Simulation summary

When a C-on-P substitution (C<sub>P</sub>) in monoclinic AsP<sub>5</sub> (space group Cm) (Wyckoff 2a (0.6, 0, 0.7), at the chemical potential limit that most favors the defect) is calculated with r2SCAN+rVV10 with HSE06 band edges, the defect formation energy at mid-gap is 1.81 eV. We ran DFT-r2SCAN on the (111) surface of Ba2CuTeO6 (space group P-1) (ending in Ba over O, from the bulk band edges) and found that its IP is 4.22 eV.